DFT results

formula  space group  functional  energy of formation [eV per atom]
Ag$_3$In  Fm$\bar{3}$m, #225  GGA-PBEsol  0.0